First-principles data

Rb2BaSn2O6 in I4/mmm
functional: r²SCAN
energy of formation: -1.9 eV per atom

STeW in No. 58
functional: r²SCAN+rVV10
energy of formation: -0.5 eV per atom

Ti2NiPd5 in Cmcm
functional: r²SCAN
energy of formation: -0.6 eV per atom

(110)-oriented AuIn3O6 surface in No. 2
functional: r²SCAN
adsorption energy of CO on a metal or metalloid ion: -0.23 eV

NiPt2V in No. 139
functional: r²SCAN
shear modulus: 117 GPa
Young's modulus: 301 GPa

Hf5Te2 in No. 139
functional: r²SCAN+rVV10
volume: 24 Å³ per atom

Ti2NbN4 in P-3m1, (0001) surface
functional: r²SCAN
remark: on (0001), O next to Ti, H to N
energy of H2O's fragments side by side in r2SCAN: -1.29 eV

Cs2Se3Si in No. 12
functional: r²SCAN+rVV10
energy of formation: -1.2 eV per atom

alpha-AgO3V
functional: r²SCAN+rVV10
net moment: 0.0 μB per atom

In2Ni3Sn in No. 51
functional: r²SCAN
volume: 17 Å³ per atom

L12 Ir3Ti
functional: r²SCAN
spin polarisation of the current, negative for the minority spin: 0.00 %
lowest plasma frequency of any direction: 5.88 eV
highest plasma frequency of any direction: 5.88 eV
resistivity times mean free path: 8.1 10⁻¹⁶ Ω m²
resistivity times mean free path, along the best axis: 8.1 10⁻¹⁶ Ω m²
resistivity times mean free path, along the worst axis: 8.1 10⁻¹⁶ Ω m²

CrNb4V2SiO20 in P-4
functional: r²SCAN
volume: 13 Å³ per atom